Calculated properties

At the r2SCAN+rVV10 level, a surface Ga atom (bonded to 3 N, and to Cl of the adsorbate; 0.2 Å below the adsorbate-free surface's top heavy atom) beside reacted SiMe3Cl (split into C2H6ClSi (on Ga and N) and CH3 (on Ga)) on clean (10-10) surface of GaN (coverage 1.01 per nm²) (remark: other products may be lower) shows a shortest Ga–N bond of 1.81 Å, a longest Ga–N bond length of 1.92 Å and a distance from surface Ga to the bonded Cl atom of the adsorbate of 2.41 Å.